- a-SiO2 (4.1 F/nm²), etch step (*O)SiF3 + ClF3(g) → *OClF2 + SiF4(g) (ClF3 breaking the last Si-O back bond; once the site has reacted with 1 HF), surface Si with pre-reaction bonds to F of 1.56, 1.57 and 1.57 Å and to O of 1.61 Å, of which the 1.61 Å one breaks, lateral cell area 1.45 nm²: HSE06-D3(BJ)//r2SCAN+rVV10 (remark: not checked against measurements; a better way to the gas may need less; one patch of a glass that a learned potential made; one site of one small amorphous model; other bonds change too; the surface is metastable, as it has a lower form) desorption energy of the gas-phase product 0.35 eV
- Si(111) with one H on each top Si atom, etch step (*Si)GeCl3 + Cl(g) → *Si• + GeCl4(g) (Cl• breaking the last Ge-Si back bond, from the Ge side), 1.15 nm² surface cell: HSE06-D3(BJ)//r2SCAN+rVV10 (remark: not checked against measurements; its electronic state is in doubt) E_des of the gaseous product 0.51 eV